Simulation summary

## Si substituting for Cu at the Σ5 (310)[001] symmetric tilt grain boundary in θ-CuAl2, substituting for Cu 2.0 Å from the boundary plane, one solute atom per 0.91 nm²
r2SCAN results
remark: not checked against measurements
segregation energy from a substitutional site in bulk CuAl2 (negative if bound): -0.03 eV